bcc Mo symmetric tilt Σ9 (114)/[1-10] GB with Re solute, X_Mo substitutional at the GB, distance to GB plane 3.4 Å, one X atom per 0.84 nm² by r2SCAN meta-GGA (remark: this method missed its lab check) => segregation energy relative to a substitutional site in bulk Mo (negative = favorable segregation) -0.15 eV